1. Pd8Ge(301) surface in I4/mmm, no. 139: r2SCAN (remark: on (301), next to Pd) activation barrier Ea for H2S(ads) dissociation calculated with the r2SCAN functional 0.12 eV, EFS(H2S dissociation, adjacent fragments, r²SCAN) -1.85 eV, transition-state (TS) energy for H2S splitting at the r2SCAN level -0.707 eV